Simulation summary

r2SCAN+rVV10 gives nickel nitride (10-11) (P6_322) grown on arsenic triselenide (010) (P2_1/c) (remark: this method failed a lab check: work of separation) an interfacial work of separation of 2.40 J m-2. r2SCAN+rVV10 gives Fm-3m Al(100) on Pm-3m YbIn(100) an interfacial work of separation of 1.98 J m-2, a shortest interatomic distance across the interface of 2.88 Å and a V_CPD of 1.40 eV.